formula, space group, theory, remark, result
Al2FeRu, Fm-3m, PET-OMat-S (machine-learned potential), -, softest optical mode frequency at q = 0 (negative if unstable) 195.9 1/cm
Au6Cu3Mg5, Amm2, optB88-vdW, doubtful: it includes the strain energy of another functional's geometry, excess enthalpy over a mechanical mixture of I4/mmm Au3Mg4 and I4/mmm Au3Cu4 -14.67 meV atom⁻¹